Niobium diffusion by exchange with a vacancy in intermetallic Ni2Al3 [P-3m1] (on the Ni sublattice, in a pair with one Ni vacancy) was studied in optB86b-vdW on r2SCAN geometries (remark: not checked against measurements; may not be converged with the cell's size), where its binding energy of the solute–vacancy pair (positive values mean binding) equals 1.35 eV.
Vanadium diffusion by exchange with a vacancy in titanium silicide TiSi2 [Cmcm] (replacing titanium, paired with a titanium vacancy, with a < c < b) was studied in PBEsol on r2SCAN geometries (remark: not checked against measurements), where its binding energy of the solute–vacancy pair (positive values mean binding) equals 0.13 eV.
Within r2SCAN, copper diffusion by exchange with a vacancy in ruthenium silicide RuSi [Pm-3m] (on the Ru sublattice, in a pair with one Ru vacancy) (remark: not checked against measurements) is found to have a binding energy of the solute–vacancy pair (positive values mean binding) of 0.10 eV.
Within optB86b-vdW on r2SCAN geometries, Cd migration by the vacancy mechanism in PtAl2 [Fm-3m] (on Al's site, paired with a vacancy of Al) (remark: not checked against measurements) is found to have a binding energy of the solute–vacancy pair (positive values mean binding) of 0.14 eV.
Lithium diffusion by exchange with a vacancy in tantalum nitride TaN [P-62m] (on the Ta sublattice, in a pair with one Ta vacancy) was studied in optB86b-vdW on r2SCAN geometries (remark: not checked against measurements; may not be converged with the cell's size; a structure wasn't relaxed in its final electronic state), where its binding energy of the solute–vacancy pair (positive values mean binding) equals -0.51 eV.
Within RPBE on r2SCAN geometries, silver diffusion by exchange with a vacancy in molybdenum carbide Mo2C [Pbcn] (replacing molybdenum, paired with a molybdenum vacancy, with a < c < b) (remark: not checked against measurements) is found to have a binding energy of the solute–vacancy pair (positive values mean binding) of 0.47 eV.
Gold diffusion by exchange with a vacancy in tungsten carbide WC [P-6m2] (on the C sublattice, in a pair with one C vacancy) was studied in PBEsol on r2SCAN geometries (remark: not checked against measurements; the host rearranges differently round the pair and the lone vacancy), where its binding energy of the solute–vacancy pair (positive values mean binding) equals 0.84 eV.
Y migration by the vacancy mechanism in MoSi2 [I4/mmm] (on Mo's site, paired with a vacancy of Mo) was studied in RPBE on r2SCAN geometries (remark: not checked against measurements; may not be converged with the cell's size), where its binding energy of the solute–vacancy pair (positive values mean binding) equals 0.34 eV.
Niobium diffusion by exchange with a vacancy in vanadium aluminum carbide V2AlC [P63/mmc] (on the Al sublattice, in a pair with one Al vacancy) was studied in RPBE on r2SCAN geometries (remark: not checked against measurements), where its binding energy of the solute–vacancy pair (positive values mean binding) equals -0.01 eV.
Rhenium diffusion by exchange with a vacancy in molybdenum silicide Mo3Si [Pm-3n] (on the Mo sublattice, in a pair with one Mo vacancy) was studied in optB86b-vdW on r2SCAN geometries (remark: not checked against measurements), where its binding energy of the solute–vacancy pair (positive values mean binding) equals 0.17 eV.
Zr migration by the vacancy mechanism in Ta2AlC [P63/mmc] (starting from Zr on Al's site and a vacancy of Al, whose lowest pair has Zr moved to Ta's site) was studied in PBEsol on r2SCAN geometries (remark: not checked against measurements; the host rearranges differently round the pair and the lone vacancy), where its binding energy of the solute–vacancy pair (positive values mean binding) equals 0.14 eV.
Chromium diffusion by exchange with a vacancy in titanium silicide Ti5Si3 [P63/mcm] (on the Ti sublattice, in a pair with one Ti vacancy) was studied in RPBE on r2SCAN geometries (remark: not checked against measurements), where its binding energy of the solute–vacancy pair (positive values mean binding) equals 0.03 eV.